| formula | space group | system | method | remark | result |
|---|---|---|---|---|---|
| rhombohedral Br6 Pd1 Sr1 | R$\bar{3}$, no. 148 | - | r2SCAN | - | elastic Debye temperature 148.8 K |
| HfCdGa2 | P4/mmm | - | r2SCAN | - | elastic Debye temperature 286.6 K |
| CdHgS2 | P4/mmm | - | PBEsol | - | elastic Debye temperature 236.1 K |
| TaNbNiAl5 | Pmm2 | - | PBEsol | - | elastic Debye temperature 480.0 K |
| orthorhombic Ga2 P1 Sb1 | Pmc2$_{1}$, no. 26 | using the Ga$_{2}$AsP cell parameters | r2SCAN | - | elastic Debye temperature 340.6 K |
| MoPdS4 | P21/c | - | PBEsol | - | elastic Debye temperature 449.5 K |
| orthorhombic Al6 As1 P4 Sb1 | C222, no. 21 | - | GFN1-xTB (tight binding) | - | elastic Debye temperature 372.8 K |
| monoclinic Al1 Au1 Cd1 Te3 | Cm, no. 8 | - | r2SCAN | - | elastic Debye temperature 174.8 K |
| Cd6SSeTe4 | Cm | - | PBEsol | - | elastic Debye temperature 141.3 K; hole mass (harmonic mean over directions) 0.248 m_e |
| orthorhombic Co1 Ni2 Ta1 | Pmmn, no. 59 | - | SevenNet-l3i5 (machine-learned potential) | - | elastic Debye temperature 318.3 K |
| ScNi2TaO6 | R3 | - | CAM-B3LYP | - | elastic Debye temperature 553.0 K |
| tetragonal Al4 As5 Ga1 | I$\bar{4}$, no. 82 | - | GFN1-xTB (tight binding) | - | elastic Debye temperature 309.7 K |
| Ga2TaBiO8 | Cmmm | at 6 GPa | PBEsol | - | elastic Debye temperature 496.4 K |
| monoclinic Sc6 Se5 | C2/m, no. 12 | - | r2SCAN | - | elastic Debye temperature 341.5 K |
| cubic Cr1 Ni1 Sn1 | F$\bar{4}$3m, no. 216 | - | PBEsol | not the ground state | elastic Debye temperature 319.2 K |
| monoclinic Ag3 Bi1 Cd2 O6 | C2/m, no. 12 | - | r2SCAN | - | elastic Debye temperature 226.7 K |
| orthorhombic Al2 As1 In1 P2 | Imm2, no. 44 | - | PET-OMAD-S (machine-learned potential) | - | elastic Debye temperature 354.9 K |
| rhombohedral Ge2 O6 Sr1 Zn1 | R$\bar{3}$, no. 148 | - | r2SCAN | - | elastic Debye temperature 471.5 K |
| tetragonal Ag2 Mg1 Se4 Ti1 | I$\bar{4}$, no. 82 | - | r2SCAN | - | elastic Debye temperature 170.8 K |
| monoclinic In2 Nb1 Ru8 Sc5 | P2/m, no. 10 | - | PBEsol | - | elastic Debye temperature 390.3 K |
| rhombohedral Lu1 Ni2 O6 Ta1 | R3, no. 146 | - | r2SCAN | - | elastic Debye temperature 443.6 K |
| rhombohedral Cs1 O3 Rb1 Sn2 | R$\bar{3}$m, no. 166 | - | PBEsol | - | elastic Debye temperature 227.6 K |
| Tl2MgBr2Cl2 | I4/mmm | - | PBEsol | - | elastic Debye temperature 146.4 K |
| tetragonal Cr1 Ta2 Zn1 | P4/mmm, no. 123 | - | PBEsol | - | elastic Debye temperature 307.7 K |